Al on Ta's site in a stack of amorphous SiO2 between TaN(001) electrodes with 4.0 more O per nm², 2.1 Å from the electrode's outer plane at interface 1, at a site bonded to 5 N + 1 O, 8.0×10¹³ per cm²
functional: DFT (r2SCAN)
remark: one site in one model; the defect moves or rebonds away from this site; includes another atom's leaving its site
length of the Al atom's shortest bond, to O: 1.750 Å
Bader charge of the Al atom: 2.57 e